DFT results

1. Rh5SrY4(110) (P4/mmm, No. 123), 9.6 Å slab: r2SCAN E_vac − EF 3.4 eV
2. Hg2CuTi-type CoGaMn2(110), 4.0 Å slab: HISS E_vac − EF 3.9 eV
3. Ag2Pt3, film with its surfaces parallel to the (0001) planes, thickness ≈ 12 Å: r2SCAN E_vac − EF 5.9 eV
4. RhSbZn(110) (F-43m, No. 216), 8.6 Å slab: PBEsol E_vac − EF 4.6 eV
5. Ti3Ta2Ru4Co (P4mm), (110) surface, 8.6 Å film: PBEsol E_vac − EF 4.6 eV
6. Ba2PoMnO6 (Fm-3m), (110) surface, 8.7 Å film: vdW-DF-C09 (remark: not the ground state) E_vac − EF 3.8 eV
7. MnRuNiAl (F-43m), (110) surface, 6.2 Å film: SOGGA E_vac − EF 4.6 eV
8. HfNbPd, (100) film, about 8 Å thick (on the ordered crystal's own axes), with Ni for the outermost Pd: r2SCAN E_vac − EF 3.5 eV
9. Pd3Ta(10-11) (P6_3/mmc, No. 194), 13.2 Å slab: GAM E_vac − EF 4.1 eV
10. CuPt2(001) (Cmcm, No. 63), 7.7 Å slab: rMS-RPBEl E_vac − EF 5.2 eV
11. Sb2Ti8Zn(100) (C2/m, No. 12), 13.5 Å slab: r2SCAN E_vac − EF 4.1 eV
12. IrCu3 (P63/mmc), (10-10) surface, 4.5 Å film: HSE06 E_vac − EF 4.9 eV
13. BaPd2Sb2(100) (P4/nmm, No. 129), 9.4 Å slab: PBEsol E_vac − EF 3.8 eV
14. CrNi5(10-10) (P-62m, No. 189), 11.0 Å slab: HSE06 (remark: doubtful) E_vac − EF 4.0 eV
15. AuPd3(100) (I4/mmm, No. 139), 9.8 Å slab: LDA E_vac − EF 5.6 eV
16. AuZn(001) (P2_13, No. 198), 10.0 Å slab: r2SCAN+SOC E_vac − EF 4.7 eV